DFT results

* Cs2GeBrCl4I [I4mm, No. 107]: PBEsol transverse speed of sound in a polycrystal 1.262 km/s, elastic Debye temperature 131.8 K
* intermetallic Ni7PdAu6Al2 [C2, No. 5]: PET-OMat-S (machine-learned potential) transverse speed of sound in a polycrystal 1.821 km/s, elastic Debye temperature 253.7 K